First-principles data

compound & case & theory & remark & interatomic distance of the attacked P from the double-bond O [Å] & interatomic distance from the attacked P center to the attacking H of the reacting molecule [Å] & distance of the transferred hydrogen from the incoming molecule's attacking hydrogen [Å] & distance from the double bond's O to the transferred H [Å] \\
\hline
phosphosilicate glass (PSG) with P:Si = 1:8 (Si$_{32}$P$_{4}$O$_{74}$ model) & reaction P=O + H2 → P(H)-OH of one molecule with one P=O bond, at one 1.45 Å bond picked as typical, with the attacked P bonded to O at 1.45, O at 1.55, O at 1.58 and O at 1.58 Å, and the double bond's O to 1 P, with the molecule beside it, before it reacts & r2SCAN+rVV10 & the glass is a bond-switching model & 1.45 & 3.27 & 0.75 & 2.96 \\